Computed values

- nitrogen-vacancy–sulfur complex near the interface of Si$_3$N$_4$-capped polar GaN, amorphous Si$_3$N$_4$ on GaN(0001) (Ga face), interface no. 1, 1.2 Å from the interface into the Si$_3$N$_4$: r²SCAN (remark: one site in one model; not checked against measurements) passivation reaction energy (negative if exothermic) exchanging atoms with orthorhombic S8 (Fermi level at mid-gap of GaN) -2.51 eV, passivation reaction energy (negative if exothermic) from H2S, releasing H2 (Fermi level at mid-gap of GaN) -2.23 eV